Computed values

crystal & symmetry & functional & compression modulus [GPa] \\
\hline
Ca5Bi3O & I4/mcm & r2SCAN+rVV10 & 42 \\
KSeCN (potassium selenocyanate) & P21/c & r2SCAN+rVV10 & 14 \\
BaTeS2 & Imm2 & r2SCAN+rVV10 & 28 \\
Fe2CoB2 & Immm & r2SCAN & 242 \\
CuGa2Te4 & I-42m & r2SCAN+rVV10 & 39 \\
WMoCo2P4 & P-6m2 & r2SCAN & 224 \\
Ba2SnS4 & Pna21 & r2SCAN+rVV10 & 36 \\
Y3RuZn2 & P4/mmm & r2SCAN & 78 \\
Li2Sn(OH)6 (lithium hexahydroxostannate) & P21/c & r2SCAN & 47 \\
Ta3V8Mo & P3m1 & r2SCAN & 215 \\
BaLaCu2Ge2 & P-3m1 & r2SCAN & 64 \\
MnV(PO4)2F2 & P-1 & r2SCAN+U & 59 \\
SrPtAgAl5 & Imm2 & r2SCAN & 85 \\
VPd3Cu2 & P4/mmm & r2SCAN & 170 \\
Mg4Pd3In & P4/mmm & r2SCAN & 85 \\
Sc6NiIn2 & P-62m & r2SCAN & 73 \\
Y3Ni8Rh & R-3m & r2SCAN & 147 \\
MnGa2TeO8 & Cmmm & r2SCAN+U & 202 \\
InSnSe2 & R-3m & r2SCAN+rVV10 & 58 \\
Ti5Si2Sb & I4/mcm & r2SCAN & 138 \\
C8H8CdN6S2 & P21/c & r2SCAN+rVV10 & 16 \\
HfZrCu2Ga2 & P-6m2 & r2SCAN & 136 \\
Pd2Ge & P4/nmm & r2SCAN & 160 \\
Cu3Au-type NiPt3 & - & r2SCAN & 254 \\
AuCrTe4 & P2/m & r2SCAN+rVV10 & 38 \\
D019 Mg3Sn & - & r2SCAN & 47 \\
WMoO6 & P21/c & r2SCAN & 47 \\
Zr4NiBi2 & I4/mcm & r2SCAN & 86 \\
Ta2RuAu & I4/mmm & r2SCAN & 244 \\
C12H10Cl2HgN2O4 & P-1 & r2SCAN+rVV10 & 18 \\
Mg5In & Amm2 & r2SCAN & 42 \\
ordered Zr0.75Ti0.25Si & Pm & r2SCAN & 149 \\